* reduced-density amorphous InGaZnO4 (ρ = 5.24 g cm⁻³), O atom (neighbours Ga at 1.83 Å (which has 4 O), Ga at 1.87 Å (3 O), In at 2.34 Å (5 O); 2.72 Å from the defect) at an O vacancy (charge +1; the missing O was bonded to 2 Ga and 1 Zn; nearest metals Ga at 1.8 Å, Zn at 2.1 Å, Ga at 2.7 Å, Zn at 3.1 Å and Zn at 3.6 Å): LAK on r2SCAN geometries (remark: a learned potential made the glass; this form is never the stable one in HSE06) l = 0 component of the spin population in the atom's PAW augmentation sphere 0.008 electrons, p-orbital spin population in the atom's PAW sphere 0.047 electrons